| formula | symmetry | case | theory | result |
|---|---|---|---|---|
| PdNb2S6 | C2/m, No. 12 | substitutional Ti on the Nb site (Ti_Nb), 1 of 6 replaced | r2SCAN+D3(BJ) | a-axis lattice constant 11.81 angstrom; b 3.250 angstrom; c 9.952 angstrom; ⟨d⟩ from the doped site to its 7 NNs 2.485 angstrom; atomic volume change ΔΩ/Ω0 -0.625 % |
| Sr3Cu2Fe2As4 | P-3m1, No. 164 | substitutional Eu on the Sr site (Eu_Sr) (next to 6 As and 6 Cu), 1 of 9 replaced | PBEsol | a-axis lattice constant 4.080 angstrom; c 15.63 angstrom; ⟨d⟩ from the doped site to its 12 NNs 3.176 angstrom; atomic volume change ΔΩ/Ω0 -0.661 % |
| Mg8SiSn3 | Pm-3m, No. 221 | substitutional In on the Sn site (In_Sn), 1 of 6 replaced | r2SCAN | a-axis lattice constant 6.659 angstrom; ⟨d⟩ from the doped site to its 8 NNs 2.875 angstrom; atomic volume change ΔΩ/Ω0 0.148 % |
| Al2PAs | Pca21, No. 29 | - | HSE06 | a-axis lattice constant 6.822 angstrom; b 6.828 angstrom; c 6.822 angstrom; ρ_calc 3.341 g cm⁻³; mean nearest-neighbour (NN) spacing 2.365 angstrom; min. internuclear distance 2.328 angstrom |
| stannite CuZn2InS4 | I-42m | - | HSE06 | a-axis lattice constant 5.486 angstrom; c 11.02 angstrom |
| Ca2Cu3Ge | P63/mmc | - | r2SCAN | a-axis lattice constant 5.341 angstrom; c 8.450 angstrom |
| Ba2PdCu3Sb4 | C222, No. 21 | substitutional Ge on the Sb site (Ge_Sb) (site 2 of 3), 1 of 12 replaced | r2SCAN | a-axis lattice constant 6.636 angstrom; b 6.661 angstrom; c 10.66 angstrom; ⟨d⟩ from the doped site to its 4 NNs 2.590 angstrom; atomic volume change ΔΩ/Ω0 -1.245 % |
| MnMoP2 | P63/mmc, No. 194 | - | PBEsol | a-axis lattice constant 3.204 angstrom; c 11.77 angstrom |
| In5GaP6 | C2, No. 5 | - | HSE06 | a-axis lattice constant 13.02 angstrom; b 5.826 angstrom; c 8.245 angstrom; ρ_calc 4.642 g cm⁻³; mean nearest-neighbour (NN) spacing 2.479 angstrom; cell angle beta (conventional cell) 108.4 deg |
| Zr8C5N3 | R-3m, No. 166 | - | r2SCAN | a-axis lattice constant 6.599 angstrom; c 16.17 angstrom |
| K2AcBiSe4 | P2/m, No. 10 | substitutional La on the Ac site (La_Ac), 1 of 4 replaced | r2SCAN | a-axis lattice constant 7.633 angstrom; b 4.422 angstrom; c 8.087 angstrom; ⟨d⟩ from the doped site to its 6 NNs 3.030 angstrom; atomic volume change ΔΩ/Ω0 -0.852 % |
| Sb4STe5 | C2/m | - | HSE06+D3 | a-axis lattice constant 20.47 angstrom; b 4.191 angstrom; c 7.242 angstrom; ρ_calc 6.230 g cm⁻³; mean nearest-neighbour (NN) spacing 2.955 angstrom; cell angle beta (conventional cell) 96.83 deg |
| V2Pt2S3Se5 | Cm, No. 8 | substitutional Te on the S site (Te_S) (site 2 of 3), 1 of 6 replaced | r2SCAN+D3(BJ) | a-axis lattice constant 24.19 angstrom; b 3.567 angstrom; c 5.880 angstrom; ⟨d⟩ from the doped site to its 3 NNs 2.641 angstrom; atomic volume change ΔΩ/Ω0 3.094 % |
| TaW5Mo3 | P-1 | Nb substituting for Ta, 1 in 4 | r2SCAN | a-axis lattice constant 5.265 angstrom; b 7.107 angstrom; c 8.240 angstrom; ⟨d⟩ from the doped site to its 8 NNs 2.766 angstrom; atomic volume change ΔΩ/Ω0 0.011 % |
| Ti2GeO6 | P42/mnm, No. 136 | substitutional Sb on the Ti site (Sb_Ti), 1 of 8 replaced | r2SCAN | a-axis lattice constant 4.544 angstrom; c 8.870 angstrom; ⟨d⟩ from the doped site to its 6 NNs 1.979 angstrom; atomic volume change ΔΩ/Ω0 1.162 % |
| ScNi6Si6 | P6/mmm, No. 191 | substitutional Pt on the Ni site (Pt_Ni), Pt doping level: 16.7% | r2SCAN | a-axis lattice constant 4.978 angstrom; c 7.602 angstrom; ⟨d⟩ from the doped site to its 10 NNs 2.536 angstrom; atomic volume change ΔΩ/Ω0 5.083 % |